DFT results

InSiTe₃ [P3̄1m, no. 162], lithium-for-indium substitution (Li_In), 1-in-6 replacement by HSE06+D3(BJ) => theoretical largest energy gap near the Fermi level 0.790 eV, theoretical electronic gap between occupied and empty levels 0.000 eV
Sr₄Ni₄Sn₂SiGe₅ [Cm, no. 8] by HSE06 => theoretical band-gap energy 0.00 eV
Zn₄Cd₆SeSTe₈ [P1, no. 1] by LDA (remark: doubtful: it includes the strain energy of another functional's geometry) => formation energy referenced to the Cm phases of Zn₂Cd₃SeTe₄ and Zn₂Cd₃STe₄ 0.067 meV/atom
WRu3Si2 [P4/mmm], (110) surface, 8.1 Å film by PBEsol (remark: doubtful) => density of electronic states g(E) within roughly 0.2 eV on either side of the Fermi level 0.526 states/eV per atom
Ti₄C₂SSe [P6̄m2, no. 187], fluorine-for-sulfur substitution (F_S), 1-in-4 replacement by r²SCAN => density of electronic states g(E) within roughly 0.4 eV on either side of the Fermi level 0.379 states/eV per atom
Hf2Fe3Sn [P63/mmc], (10-10) surface, 8.8 Å film by PET-OMat-S (machine-learned potential) => surface energy σ 2.24 J/m2
TaPd₂Cu [I4/mmm, no. 139], neutral palladium monovacancy (V_Pd), 32 atoms per supercell by r2SCAN+D3(BJ)-ATM => density of electronic states g(E) within roughly 0.4 eV on either side of the Fermi level 0.514 states/eV per atom
CrPt₅P [P4/mmm, no. 123] by r²SCAN => density of electronic states g(E) within roughly 0.4 eV on either side of the Fermi level 0.663 states/eV per atom, spin polarisation near the Fermi level 63.72 %, highest spin moment of any atom 3.428 μ_B
RuBC [Amm2, no. 38] by PBEsol => bulk elastic modulus 310 GPa
indium sulphide (In₂S₃) [R3̄c, no. 167], copper-for-indium substitution (Cu_In), 1-in-12 replacement by vdW-DF-C09 => theoretical largest energy gap near the Fermi level 0.255 eV, theoretical electronic gap between occupied and empty levels 0.000 eV [measured: undoped In2S3 (I41/amd): band gap 2.1 eV]
In₈P₅Sb₃ [Pm, no. 6], tellurium-for-antimony substitution (Te_Sb) (site 1 of 3), 1-in-6 replacement by HSE06 (remark: doubtful: it includes the strain energy of another functional's geometry) => substitutional energy 0.08 eV
Sn₂Ag₃AuIn₂Bi₂ [P3m1, no. 156] by PBEsol => density of electronic states g(E) within roughly 0.4 eV on either side of the Fermi level 0.420 states/eV per atom
hexagonal Laves phase GdOs₂, (101̄0) slab, 13.7 Å thick film by PBEsol => avg. NN distance r_NN 2.686 Å, slab thickness d between the centres of the outermost atoms 12.45 Å, minimum interatomic distance 2.435 Å
Al4Ga4SeSTe10 [P1] by r²SCAN => E_form -0.55 eV atom⁻¹
Ag₄CuIn₃ [P3m1, no. 156] by SevenNet-0 (machine-learned potential) => bulk elastic modulus 59 GPa
Nb2WMoSe8 [P3m1] by rVV10 => density of electronic states g(E) within roughly 0.4 eV on either side of the Fermi level 0.422 states/eV per atom